Computed values

Crystal & Case & Theory & Remark & Result \\
\hline
amorphous Ga2O3 & O atom (neighbours Ga at 1.92 Å (which has 4 O), Ga at 1.99 Å (5 O), Ga at 2.02 Å (5 O); 2.51 Å from the defect) at interstitial H (charge -1; as H on metal; nearest metals Ga at 1.7 Å, Ga at 1.8 Å, Ga at 2.6 Å, Ga at 3.2 Å and Ga at 3.4 Å) & r2SCAN ΔSCF & not checked against measurements; a learned potential made the glass; usually not the lowest form at this charge; without the cell's charged background, about 0.2 eV higher per unit of positive charge & ΔE$_{B}$(O 1s) with respect to the pristine-film O average -1.41 eV \\
a-InGaO (In:Ga = 2:1) & O atom (neighbours Ga at 1.88 Å (which has 5 O), Ga at 2.04 Å (5 O), In at 2.15 Å (6 O); 2.49 Å from the defect) at an O vacancy (charge 0; the missing O was bonded to 1 In and 2 Ga; nearest metals Ga at 2.0 Å, In at 2.1 Å, Ga at 2.3 Å, In at 2.4 Å and In at 3.2 Å) & LAK ΔSCF on r2SCAN geometries & not checked against measurements; a learned potential made the glass & ΔE$_{B}$(O 1s) with respect to the pristine-film O average 0.15 eV \\
amorphous HfO2 on amorphous Al2O3 & O atom (bonded to 2 Al at 1.87 to 1.89 Å and 2 Hf at 2.19 Å; 0.3 Å into the amorphous HfO2 from the interface) in a stack & PBEsol ΔSCF on HSE06 geometries & atoms' shifts narrowly missed their lab check; one small model of the interface & O 1s BE shift (reference: mean peak position inside the amorphous HfO$_{2}$ film) 0.60 eV; initial-state (IS) term of the O 1s core-level shift (CLS) with the mean line inside the amorphous HfO$_{2}$ taken as zero 0.06 eV; screening contribution to the O 1s binding energy shift relative to the average in the amorphous HfO$_{2}$ interior 0.54 eV \\
amorphous oxide with a metal composition of In:Ga:Zn = 5:1:3 & O atom (of a hydroxyl; neighbours In at 2.19 Å (which has 6 O), In at 2.21 Å (6 O), In at 2.44 Å (6 O); H at 0.966 Å; 0.97 Å from the defect) at interstitial H (charge +1; as a hydroxyl; nearest metals Zn at 2.3 Å, In at 2.6 Å, In at 2.7 Å, In at 2.7 Å and Zn at 3.0 Å) & r2SCAN ΔSCF & a learned potential made the glass; without the cell's charged background, about 0.2 eV higher per unit of positive charge & ΔE$_{B}$(O 1s) with respect to the pristine-film O average 1.73 eV \\